Calculated properties

1. amorphous In-Ga-Zn oxide (In:Ga:Zn = 5:1:3), Ga atom (with a share of the trapped electrons; neighbours O at 1.95, 1.98, 2.05 and 2.15 Å; nearest metal Zn at 2.75 Å; 1.56 Å from the defect) at an O vacancy with one H 3.0 Å away (charge -1; as H on metal; the missing O was bonded to 1 Ga and 2 Zn; the metals nearest to the vacant site are Ga at 1.6 Å, Zn at 1.7 Å, Zn at 2.0 Å, Zn at 3.0 Å and Zn at 3.2 Å): r2SCAN (remark: a learned potential made the glass; it may ionize in a larger cell; metals trap two of the electrons, and in HSE06 such forms are almost never as stable as charge +1) gain ΔN_s in sphere-integrated s-state occupation, referenced to the same atom in the defect-free system 0.10
2. zirconium diboride (P6/mmm), calcium diffusion via vacancies, on Zr's site, paired with a vacancy of Zr: RPBE on r2SCAN geometries (remark: the same calculation in r2SCAN missed its lab check; may not be converged with the cell's size) Q at fixed vacancy concentration 5.83 eV
3. ordered Hf0.5Zr0.5O2 (Pc), nitrogen–yttrium defect pair (NO–YZr), polar orthorhombic phase, Hf and Zr in alternate (001) planes, charge +1, spin 1/2, on the O site with 2 Hf and 1 Zr at a mean 2.11 Å, about C1 symmetry, nucleus: Y with 7 O at 2.15 to 3.02 Å and 1 N at 2.62 Å, part of the defect, 2.62 Å from the atom with the most spin: HSE06 N↑ − N↓ in the atom's Voronoi cell 0.022 electrons, s-projected spin magnetization within the atom's PAW sphere 0.003 electrons, p-orbital spin population in the atom's PAW sphere 0.014 electrons, d-projected spin magnetization within the atom's PAW sphere 0.015 electrons, atomic f spin population ρ_f (PAW sphere) 0.003 electrons
4. MgZnO2 (Pmc21) with Si on 12.5% of the Mg sites (2.6×10²¹ cm⁻³), ordered alloy, periodic array of neutral dopants, at the undoped r2SCAN lattice, no spin-orbit coupling: TASK on r2SCAN geometries (remark: the same calculation in HSE06 missed its lab check) rigid-band optical effective mass of the undoped host along the a axis at the same electron density 0.712 m0, rigid-band optical effective mass of the undoped host along the b axis at the same electron density 0.923 m0, c-axis optical effective mass of the undoped host at the same electron density in the rigid-band approximation 0.691 m0
5. YAl3N4 (Cm), Ag on Y's site, an ordered alloy, with the pure elements as reservoirs: HSE06 (remark: a hybrid suits this metal reservoir poorly; not checked against measurements) formation energy ΔE_f with the Fermi level at the center of the bandgap 6.14 eV, defect charge state q (E_F at midgap) -1 e, energy of formation for net charge +2 with the electron chemical potential at the VBM 4.54 eV, energy of formation for net charge 0 with the electron chemical potential at the VBM 6.59 eV, energy of formation for net charge -1 with the electron chemical potential at the VBM 8.01 eV, energy of formation for net charge -2 with the electron chemical potential at the VBM 10.12 eV
6. tungsten (Im-3m), random substitution of tungsten by titanium, 12.0 per 100 lattice sites: PBEsol typical d_NN(Ti–Ti) 2.93 Å, typical shortest Ti–W distance for each Ti atom 2.71 Å, typical d_NN(W–W) 2.70 Å
7. HCHO adsorbed on Ru(0001) precovered with 1.3 cod per nm², 1.59 nm² cell, cod: 1,5-cyclooctadiene: rev-vdW-DF2 shortest C–Ru bond length between adsorbate and surface 2.13 Å, shortest O–Ru bond length between adsorbate and surface 2.16 Å, maximum C-H bond length within the adsorbate 1.11 Å, C–O bond length in the adsorbate 1.42 Å
8. Al-doped ferroelectric orthorhombic ZrO2 (Pca2_1) with 12.5% of the cations substituted, the dopants clustered on neighboring sites and charge-compensating vacancies on 3.12% of the O sites, stress-free, Zr28Al4O62 cell: LDA (remark: not checked against measurements) tr(ε_∞)/3 5.25
9. clean (-111) facet of m-ZrO2, band of the symmetric C-H stretch of CH3 bonded to N (one mode per cell) at the reacting site after the step SiMe3(NMe2) → SiMe3* + NMe2*, 1.3 nm² cell: PBEsol (remark: such values missed their lab check in r2SCAN+rVV10; the product may have lower forms) vibrational frequency in the harmonic approximation 2885 cm-1
10. the gas-phase reaction Ru(cyclo[CHCHCHCHN])(EtCp) + Si(NH2)4 → Ru(cyclo[CHCHCHCHN])(NH2) + Si(NH2)3(cyclo[C(CH2CH3)CHCHCHCH]), second reactant: a molecular model of an amino group; surface modeled: silicon nitride: transition-state theory with Eckart tunneling on PBE0-D3(BJ)//ωB97X-D3(BJ) (remark: not checked against measurements) log10 of the high-pressure-limit rate constant (cm³ molecule⁻¹ s⁻¹) at 100 °C -56.8, log10 of the high-pressure-limit rate constant (cm³ molecule⁻¹ s⁻¹) at 200 °C -46.4, log10 of the high-pressure-limit rate constant (cm³ molecule⁻¹ s⁻¹) at 300 °C -40.5, log10 of the high-pressure-limit rate constant (cm³ molecule⁻¹ s⁻¹) at 400 °C -36.8
11. theta-aluminium oxide, nitrogen–silicon defect pair (NO–SiAl), charge +1, spin 1/2, on the Al site with 4 O at a mean 1.77 Å and the O site with 3 Al at a mean 1.79 Å, about C1 symmetry, nucleus: O with 3 Al at 1.77 to 1.88 Å, 2.58 Å from the atom with the most spin: r2SCAN on HSE06 geometries (remark: in a test radical the isotropic part was over 25% off the all-electron value) ¹⁷O A_iso -25.4 MHz, ¹⁷O anisotropic HFCC A_aniso (A∥ = A_iso + 2A_aniso) -13.1 MHz
12. Si-Ge bond-breaking step in wet etching of SiGe (modeled by the Si(GeH3)(OH)2-GeH3 cluster) by liquid water, 4 further explicit waters, in pure water, associative path: PBE0-D3(BJ)/SMD//B3LYP-D4 (remark: this method missed its lab check; in ωB97M-V/SMD it lies below a neighboring minimum, so is no barrier from that side) free energy of the third activated complex (H transfer) relative to the sum of the individual reactant free energies at 25 °C 42.2 kJ/mol
13. surface reaction AlCl3(ads) → AlCl2(ads) + Cl(ads) on Al/Sc-terminated Al3Sc(111) with 10.3 Sc adatoms per nm², 1.16 nm² cell: harmonic transition-state theory on RPBE//rev-vdW-DF2 (remark: the program warned about an electronic state; an adsorbed state may be short-lived; it may split as it lands; the surface itself rearranges; may be too fast, as any rise to the separated fragments isn't counted) lg(k_fwd/s⁻¹) at 200 °C 11.9, lg(k_fwd/s⁻¹) at 300 °C 12.1, lg(k_fwd/s⁻¹) at 400 °C 12.2
14. cadmium selenide (P63mc), wurtzite structure, in tension along [10-10], other stresses relaxed: r2SCAN true tensile stress at 15% strain 6.60 GPa, true tensile stress at 17.5% strain 7.32 GPa, true tensile stress at 19.3% strain 7.52 GPa, true tensile stress at 20% strain 7.51 GPa, true tensile stress at 20.6% strain 7.44 GPa, true tensile stress at 21.2% strain 7.08 GPa
15. gas-phase protolysis WHCp2I + HI → WCp2I2 + H2: ωB97X-D3(BJ) ΔS‡(298 K, 1 bar) relative to separated reactants on the singlet surface -135.4 J/(mol K), ZPVE term in the enthalpy barrier for the singlet channel with respect to infinitely separated reactants 2.1 kJ/mol
16. aminated monoclinic HfO2(001), with 3.8 bridging NH2 and 3.8 bridging OH per nm², surface Hf atom (bonded to 5 O and N, and to O of the adsorbate; 1.2 Å below the adsorbate-free surface's top heavy atom) beside intact adsorbed EtOH, coverage 0.95 per nm²: r2SCAN ΔSCF on r2SCAN+rVV10 geometries (remark: its lab check passed, but had no case like this; the surface is metastable, as it has a lower form; its calibration, in a metal, may not carry over; less sure for a transition metal in a compound) E_B(Hf 4f7/2) (adsorbate-free surface E_vac = 0, calibrated to one experimental line) 20.65 eV
17. reaction Al(hfac)Cl* → AlCl* + hfac* on Al/Cu-terminated θ-CuAl2(101), hfac: hexafluoroacetylacetonate: harmonic transition-state theory on r2SCAN+rVV10//rev-vdW-DF2 (remark: the same calculation in rev-vdW-DF2 missed its lab check on barriers; the saddle has no imaginary mode on a rigid slab) lg(k_fwd/s⁻¹) at 200 °C -2.7, lg(k_fwd/s⁻¹) at 300 °C 0.2, lg(k_fwd/s⁻¹) at 400 °C 2.2
18. reaction cyclo[C(CH3)CH2CH2CHCH]* → MeCpH* + H* on Si-terminated HfSi(210) (axes b < c < a), MeCpH: 1-methylcyclopentadiene: optB88-vdW//rev-vdW-DF2 (remark: the same calculation in rev-vdW-DF2 missed its lab check) activation energy (E_a) relative to the adsorbed reactant state 0.58 eV
19. In-Ga-Zn oxide (amorphous, 2:3:1 metal atomic ratio), In atom (bonded to 6 O at 2.10 to 2.25 Å), defect-free, quenched sample 3: HSE06 on r2SCAN geometries (remark: such values missed their lab check, which had only other elements; a learned potential made the glass) QCC C_Q for In-115 -149 MHz
20. gallium(III) phosphide, rhodium-on-gallium substitution (RhGa), net spin 1 μB at charge +1 and 0 μB at charge 0: DD-r2SCAN (remark: the spin is unsure) (+1/0) charge transition level above the VBM 0.59 eV, (+1/0) charge transition level below the CBM 1.76 eV
21. bulk ZnTe (F-43m) in which Al substitutes for 6.25% of the Zn (N_Al = 1.1×10²¹ cm⁻³), periodic array of neutral dopants, at the undoped r2SCAN+rVV10 lattice, no spin-orbit coupling: HSE06 on r2SCAN geometries (remark: not checked against measurements) doped-to-undoped band velocity ratio at the Fermi surface, corrected for supercell band folding 1, Fermi-surface spectral weight of the unfolded band 82 %, Al-projected weight of the band at E_F 12 %, replaced-atom character of the undoped band at the Fermi surface 3.5 %
22. reaction Ni(CO)* → Ni* + CO* on Si-terminated NiSi2(111) precovered with 15.6 Ni per nm², 1.15 nm² cell: optB88-vdW//rev-vdW-DF2 (remark: the same calculation in rev-vdW-DF2 missed its lab check on clean surfaces' barriers) activation energy (E_a) relative to the adsorbed reactant state 0.94 eV, reverse activation energy relative to the separately adsorbed products 0.64 eV
23. a single Sn adatom on Rh(100): transition-state theory on RPBE with r2SCAN+rVV10's prefactor (remark: the same calculation in r2SCAN+rVV10 missed its lab check on barriers) single-path hopping rate in the most favorable direction at 25 °C 75 s⁻¹, single-path hopping rate in the most favorable direction at 100 °C 10000 s⁻¹, single-path hopping rate in the most favorable direction at 250 °C 2.6e+06 s⁻¹, single-path hopping rate in the most favorable direction at 400 °C 5.8e+07 s⁻¹
24. aqueous cleavage of the Si-C bond of SiF3-C≡CH (a cluster model of a low-k film, as made or after a plasma) by OH⁻, 3 further explicit waters, etchant at 1 mol/L, associative path: PBE0-D3(BJ)/SMD//B3LYP-D4 (remark: this method missed its lab check) largest free energy barrier at 25 °C measured from the reactants or any preceding minimum 84.1 kJ/mol, log10 k (Eyring, per bond, k in s⁻¹, 25 °C, 1 M etchant) -1.9
25. Mo_Zn-doped MgZnO2 (Pmc21) at 6.25% site fraction, 1.3×10²¹ Mo/cm³, ordered alloy, periodic array of neutral dopants, at the undoped r2SCAN lattice, site symmetry 1, no spin-orbit coupling: HSE06 on r2SCAN geometries (remark: not checked against measurements; another form is close in energy, and other methods may prefer it) band centre of the minority-spin Mo d states in the conduction band above the VBM 6.73 eV, E − E_V at the bottom of the minority-spin Mo d conduction-band level 6.19 eV, E_top(Mo d, minority spin, in CB) − E_VBM 7.15 eV, occupation of the minority-spin Mo d state in the CB 0.0 %, Mo-projected weight of the minority-spin Mo d level within the conduction band 63 %
26. product complex of the gas-phase ligand exchange Pt(MeCp)(CH3)3 + SiH(CH3)3 → PtH(MeCp)(CH3)2 + Si(CH3)4, singlet: ωB97M-V//ωB97X-D3(BJ) (remark: not checked against measurements) enthalpy minus the summed enthalpies of the isolated reactants, all at 298 K -76.9 kJ/mol
27. rutile stannic oxide (P42/mnm), manganese-on-tin substitution (MnSn), charge -1, spin 2, about C2h symmetry, nucleus: Mn with 6 O at 1.95 to 2.12 Å, part of the defect and with the most spin: DD-PBE0 on HSE06 geometries (remark: transition-metal guests' couplings missed their lab check; the orbital term is left out, and may be large) ⁵⁵Mn Fermi contact parameter -148 MHz, ⁵⁵Mn anisotropic hyperfine coupling b (A∥ = a + 2b) -31.2 MHz
28. MnCl2(10-14), reaction Mn* + 2 Cl* + 2 H2(g) → Mn vacancy + MnH2(g) + 2 HCl(g) at a top Mn atom (originally bonded to 5 Cl), 1.58 nm² cell: HSE06-D3(BJ)//r2SCAN+rVV10 (remark: r2SCAN+rVV10 missed its lab check on which materials etch) overall ΔE per removed atom 6.48 eV
29. Ga-Zn-O in the amorphous phase (Ga:Zn at. ratio 5:1), O atom (bonded to 3 Ga at 1.85 to 2.02 Å), defect-free, quenched sample 3: HSE06 on r2SCAN geometries (remark: such values missed their lab check; a learned potential made the glass) ¹⁷O QCC (C_Q) 5.02 MHz
30. a-InGaZnO4 (cooling rate 3 K/ps), O atom (bonded to 1 In, 1 Ga and 2 Zn; 3.57 Å from the defect) at interstitial H (charge +1; as a hydroxyl; nearest metals Ga at 2.4 Å, Zn at 2.5 Å, In at 2.9 Å, Zn at 3.0 Å and Ga at 3.3 Å): r2SCAN (remark: such values missed their lab check; a learned potential made the glass) ¹⁷O QCC (C_Q) 3.42 MHz, EFG asymmetry parameter η 0.72
31. a single Mn adatom on monolayer WSe2 under 3% of biaxial tension: transition-state theory on HSE06//r2SCAN+rVV10 with r2SCAN+rVV10's prefactor (remark: the same calculation in r2SCAN+rVV10 missed its lab check on barriers) single-path hopping rate in the most favorable direction at 25 °C 3.1e+08 s⁻¹, single-path hopping rate in the most favorable direction at 100 °C 2e+09 s⁻¹, single-path hopping rate in the most favorable direction at 250 °C 1.8e+10 s⁻¹, single-path hopping rate in the most favorable direction at 400 °C 5.9e+10 s⁻¹
32. first intermediate in the aqueous cleavage of the Ge-Ge bond of GeH(OH)2-GeH3 (a cluster model of germanium) by HF2⁻ with NH4⁺, 3 further explicit waters, etchant at 1 mol/L, its parts already together, associative path; at this point: adduct: B3LYP-D4/C-PCM internuclear distance of the scissile Ge–Ge bond to the leaving group 2.434 Å, interatomic distance between Ge and F in the new bond 1.995 Å, angle between the newly formed bond and the leaving-group bond 89 deg